BaMg2Ag4Zn (11-20) (R-3m), 9.2 Å thick layer
functional: PET-OMAD-S (machine-learned potential)
surface energy γ: 0.70 J/m²

Zr2TiGeO8 (100) (Cmmm), 9.9 Å thick layer
functional: MACE-MPA-0 (machine-learned potential)
surface energy γ: 0.72 J/m²

Sc2NiAl (P4/mmm), (110) surface, 9.1 Å film
functional: PBEsol
surface energy γ: 1.50 J/m²

KScS2 (11-20) (R-3m), 3.8 Å thick layer
functional: PBEsol
surface energy γ: 0.44 J/m²

Nb2NiGe2 (100) (C2/m), 8.6 Å thick layer
functional: HSE06
remark: doubtful: it includes the strain energy of another functional's geometry
surface energy γ: 2.09 J/m²

In3BiTe4 (100) (I4/mmm), 9.4 Å thick layer
functional: HISS
remark: doubtful: it includes the strain energy of another functional's geometry
surface energy γ: 0.25 J/m²

YbIn3 (Pm-3m), (111) surface, 13.2 Å film
functional: SevenNet-0 (machine-learned potential)
surface energy γ: 0.47 J/m²

Y4AgZn (101) (P4/mmm), 10.2 Å thick layer
functional: PBEsol
surface energy γ: 1.33 J/m²